DFT results

* TaSi4C5 (R3m, no. 160): LAK D(E) averaged from about 0.2 eV below to about 0.2 eV above EF 0.218 states/eV per atom
* WNbC2 (Pmm2, no. 25), on the lattice of WVC2: LDA D(E) averaged from about 0.2 eV below to about 0.2 eV above EF 0.527 states/eV per atom, mean Fermi speed 4.218 10⁵ m/s